DFT results

SiHI2 adsorbed at 4.0 N(CH3)2 nm⁻² precoverage on the Si-terminated tetragonal WSi2(112) surface, lateral cell area: 1.24 nm² | rev-vdW-DF2 | shortest Si(adsorbate)–Si(surface) bond length: 2.38 Å | length of the longest I-Si bond within the adsorbed species: 2.54 Å | d(Si–H) in the adsorbate: 1.49 Å
reaction Si2Cl6* → SiCl2SiCl3* + Cl* on Si-terminated TaSi2(10-12) precovered with 6.5 CH3 per nm², lateral cell area: 1.53 nm² | harmonic transition-state theory on RPBE//rev-vdW-DF2 (remark: the surface itself rearranges; the barrier may be too low, as DFT didn't follow the whole path; may be too fast, as any rise to the separated fragments isn't counted) | log₁₀ of the reaction probability per gas-surface collision at 300 °C, without blocking by the layer: -16.8
hafnium oxide HfO2, Hf recoil, monoclinic baddeleyite, a < b < c, β = 99°, bonded to 7 O, 192-atom supercell at 0 K, recoil along [-1 -0.09 0.02], 47° from pointing at a bonded neighbour, impact parameter 0.8 Å to the O atom 3.5 Å ahead, single trajectory at 51.4 eV recoil energy | r²SCAN molecular dynamics | distance between the recoiling atom and its original site 8.85 fs into the recoil: 0.65 Å | distance between the recoiling atom and its original site 13.48 fs into the recoil: 0.97 Å | distance between the recoiling atom and its original site 18.3 fs into the recoil: 1.29 Å | distance between the recoiling atom and its original site 28.62 fs into the recoil: 1.93 Å | distance between the recoiling atom and its original site 40.91 fs into the recoil: 2.55 Å | distance between the recoiling atom and its original site 62.33 fs into the recoil: 3.40 Å
amorphous In-Ga-Zn oxide (In:Ga:Zn = 1:4:1), O atom (bonded to 1 In, 1 Ga and 1 Zn; 3.92 Å from the defect) at an O vacancy (charge 0; the missing O was bonded to 1 In, 1 Ga and 1 Zn; nearest metals In at 2.3 Å, Zn at 2.3 Å, Ga at 2.6 Å, Ga at 2.6 Å and Zn at 3.2 Å) | r2SCAN (remark: not checked against measurements; a learned potential made the glass; it may ionize in a larger cell; includes a lasting rearrangement of the glass; with the core hole its sign may differ) | O 1s BE shift (initial state only) vs. mean O BE of the defect-free film: -0.47 eV | initial-state ΔBE(O 1s) vs. the same atom without the defect: -0.46 eV
reaction [TiO(OH)4]²⁻ + C4H6O5 ⇌ [Ti(C4H3O5)(OH)3]²⁻ + 2 H2O in aqueous solution, ligand, in any protonation state: L-malate | ωB97M-V/C-PCM//B3LYP-D4 with no outer waters (remark: not checked against measurements, and ωB97M-V/SMD's mean absolute error on binding constants is 9.3 log units) | logarithm of the equilibrium constant (log_10 K) at 25 °C: 29.4
rhodium silicide RhSi (Pnma), vacancy-assisted Ge migration, at a Si lattice site with a paired Si vacancy, cell axes ordered b < a < c | PBEsol on r²SCAN geometries (remark: not checked against measurements; activation energies built on it missed their lab check) | migration energy along [010]: 1.05 eV | upper limit on the migration energy for diffusion in all three dimensions: 2.14 eV | maximum saddle-point energy of the dopant-moving jumps, with the lowest dopant–vacancy pair as zero: 1.05 eV
GaP (F-43m), Zn on Ga's site at the Ga core of the 30° Shockley partial, Burgers vector 1/6⟨112⟩, line along ⟨110⟩, glide plane (111), core structure: glide set, with its core atoms paired along the line, one defect per 15.4 Å of line | r2SCAN (remark: not checked against measurements; includes the potential of a charged line, which depends on the cell) | Fermi level above the bulk VBM at which the defect at the core changes between charge states +1 and -1: 0.90 eV
amorphous InZnO_x (In/Zn = 1/5), O atom (bonded to 4 Zn; 2.76 Å from the defect) at an O vacancy holding one H (charge -1; as H on metal; the missing O was bonded to 2 In and 2 Zn; nearest metals Zn at 1.8 Å, Zn at 2.0 Å, In at 2.3 Å, In at 2.7 Å and Zn at 3.4 Å) | HSE06 on r²SCAN geometries (remark: such values missed their lab check; a learned potential made the glass; it may ionize in a larger cell; metals trap two of the electrons, and in HSE06 such forms are almost never as stable as charge +1) | C_Q(¹⁷O): 3.04 MHz
amorphous 3:2:1 indium-gallium-zinc oxide, O atom (bonded to 1 In, 1 Ga and 1 Zn; 2.79 Å from the defect) at an O vacancy (charge 0; the missing O was bonded to 1 Ga and 3 Zn; nearest metals Zn at 1.6 Å, Ga at 1.7 Å, Zn at 2.3 Å, Zn at 2.5 Å and In at 3.2 Å) | HSE06 on r²SCAN geometries (remark: such values missed their lab check; a learned potential made the glass) | C_Q(¹⁷O): 4.16 MHz
Ru_4 on clean monoclinic WO3(001), putative global minimum, unreacted with the surface | rev-vdW-DF2 (remark: the same calculation in r2SCAN+rVV10 missed its lab check; the flat form isn't level) | Eb/n relative to isolated adatoms (positive = attractive): 1.29 eV | formation energy per atom relative to the bulk metal: 2.27 eV | cluster binding energy per atom with respect to atoms in vacuum (> 0 if bound): 4.89 eV | splitting energy into 2-atom + 2-atom adsorbed clusters: 2.13 eV
wurtzite AlN (P63mc), Be on Al's site next to Ge on Al's site, in its lowest form at each charge | r2SCAN (remark: not checked against measurements) | relaxation volume for q = +1, EF at the VBM: -1.4 Å3 | relaxation volume ΔV_rel of the +1 charge state, Fermi energy at the conduction band edge: 5.4 Å3 | change in formation energy per unit tensile biaxial strain in the (001) plane for charge state +1 with the Fermi level at the valence band maximum: 160 meV/% | minimum ∂E_form/∂ε over orientations, uniaxial tension along [100] with lateral relaxation, charge state +1, Fermi level at Ev: 54 meV/% | max ∂E_form/∂ε for [100] uniaxial stress, tension positive, maximum taken over orientations, charge state q = +1, εF = VBM: 60 meV/%
β-Ga2O3 (C2/m), Hf on Ga's site next to Zn on Ga's site, charge +1, spin 1/2, on the Ga site with 4 O at a mean 1.84 Å and the Ga site with 6 O at a mean 2.00 Å, about C1 symmetry, nucleus: O with 2 Ga at 1.90 to 2.02 Å and 1 Zn at 1.98 Å, with the most spin | HSE06 | isotropic ¹⁷O HFCC: -72.8 MHz | anisotropic ¹⁷O hyperfine coupling constant b (A∥ = a + 2b): -108 MHz | nuclear quadrupole coupling constant of ¹⁷O: -9.23 MHz | asymmetry of the EFG tensor: 0.35 | Voronoi atomic spin population ρ: 0.691 electrons | spin-up minus spin-down s occupation in the atom's PAW sphere: 0.014 electrons
the reaction Ru(Me-amd)2(CO)2* → Ru(Me-amd)2(CO)* + CO* on Ru(10-15) precovered with 5.9 O per nm², 1.69 nm² cell, Me-amd: N,N'-dimethylacetamidinate | RPBE//rev-vdW-DF2 (remark: the layer rearranges into a higher form than its reference, and a lower one may exist; the search may have missed a lower arrangement of the layer; only an estimate, as no saddle converged; it binds differently on the clean surface) | ΔETS relative to the clean surface (gas-phase reference for both): 2.13 eV
titanium oxide TiO2 (I41/amd), anatase, shear system (010)[100], all other stress components zero | r2SCAN (remark: past the first instability in r2SCAN) | ε⊥ (normal to the slip plane) at shear strain γ = 17.5%: -0.3 % | ε⊥ (normal to the slip plane) at shear strain γ = 21%: -0.3 % | ε⊥ (normal to the slip plane) at shear strain γ = 24.5%: -0.3 % | ε⊥ (normal to the slip plane) at shear strain γ = 28%: -0.3 % | ε⊥ (normal to the slip plane) at shear strain γ = 31.5%: -0.1 % | ε⊥ (normal to the slip plane) at shear strain γ = 35%: 0.2 %
zinc-blende SiGe (F-43m), P on Ge's site next to a vacancy of Si, an ordered alloy, net spin 2 μB at charge -1 and 1 μB at charge -2 | HISS (remark: the spin is unsure; such values missed their lab check) | vertical optical transition energy for electron ionization at q = -2: 0.39 eV | vertical PL energy, valence band hole captured by the defect at q = -2: 0.96 eV | vertical valence-band-to-defect transition energy, initial charge -1: 1.32 eV
amorphous GaZnO_x (Ga/Zn = 1/1), Zn atom (bonded to 4 O at 1.88 to 2.10 Å), pristine, quenched model 8 | r2SCAN (remark: such values missed their lab check; a learned potential made the glass) | nuclear quadrupole coupling constant C_Q of ⁶⁷Zn: -27.1 MHz | asymmetry ηQ of the quadrupole coupling tensor: 0.56